* IGZO (P2/m, #10), V_O–V_Zn pair, Ga and Zn ordered in rows, charge +1, spin 1/2, on the O site with 2 Ga and 2 Zn at a mean 1.99 Å, about C1 symmetry, nucleus: Zn with 4 O at 1.96 to 2.03 Å, 4.41 Å from the atom with the most spin: PBEsol on HSE06 geometries (remark: the isotropic part lacks core polarization) isotropic hyperfine coupling constant of ⁶⁷Zn -4.30 MHz, axial hyperfine parameter b(⁶⁷Zn) (where A∥ = a + 2b) 1.09 MHz
* wurtzite ZnO (P63mc), C on O's site, charge -1, Cs symmetry, local vibrational mode: the highest of 3, mainly a stretch of Zn-C: PBEsol at r2SCAN's lattice (remark: its lab check passed, but had no case like this) harmonic vibrational frequency 630 cm⁻¹
* an N dangling bond (backed by three Ga) with O in place of the N near the interface of Al2SiO5 on GaN(0001), 1.2 Å into the GaN from interface 2, the N face, (000-1), of GaN against Al2SiO5: HSE06 hybrid DFT (remark: one site in one model; this method missed its lab check) 14N isotropic hyperfine interaction at the main spin-bearing atom, charge state +1 36.8 MHz
* diamond cubic Si (Fd-3m), interstitial Zr, charge +1, spin 3/2, about Td symmetry, nucleus: Zr with 10 Si at 2.52 to 2.81 Å, part of the defect and with the most spin: DD-PBE0 on HSE06 geometries ∫(ρ↑ − ρ↓) dV over the atom's Voronoi cell 0.786 electrons